DFT results

Q: What does r²SCAN with HSE06 band edges give for a vacant oxygen site (Va_O) in ordered Sr0.5Ca0.5O (space group #141) (remark: further charges may be stable)?
A: The unpaired electrons (charge +2) is 0.00, the unpaired electrons (charge +1) is 1 and the unpaired electrons (charge 0) is 0.00.

Q: What does r²SCAN with HSE06 band edges give for a vacant scandium site (Va_Sc) in Sc6TeO12 (space group #148) (remark: further charges may be stable)?
A: The unpaired electrons (charge +3) is 2, the unpaired electrons (charge +2) is 1, the unpaired electrons (charge +1) is 0.00, the unpaired electrons (charge 0) is 1, the unpaired electrons (charge -1) is 0.00 and the unpaired electrons (charge -3) is 0.00.

Task: estimate the r²SCAN with HSE06 band edges result for N on O's site in La2MgPtO6 (space group P21/c) (site 4e at 0.26 0.71 0.04).
Answer: unpaired electrons (charge +1) 2, unpaired electrons (charge 0) 1 and unpaired electrons (charge -1) 0.00

Q: What does r²SCAN with HSE06 band edges give for a tantalum antisite on the indium site (Ta_In) in barium indium tantalate (Ba2InTaO6) (space group #225) (remark: further charges may be stable)?
A: The unpaired electrons (charge +2) is 0.00, the unpaired electrons (charge +1) is 1, the unpaired electrons (charge 0) is 2, the unpaired electrons (charge -1) is 3, the unpaired electrons (charge -2) is 2 and the unpaired electrons (charge -3) is 1.